crystal  space group  case  functional  energy relative to the unstrained cell [meV/atom]  uniaxial stress, positive in tension [GPa]
GeTiO₄  P3̄m1  +0.75% uniaxial strain along [11-20]  DFT-PBEsol  0.245  0.490